DFT results

Mo (Im-3m), Al-N pair (Al on Mo's site and interstitial N), 108-site supercell, 1.83 Å apart, sharing 4 host neighbours, N beside 5 Mo; r2SCAN meta-GGA; shortest N-Mo distance 1.96 Å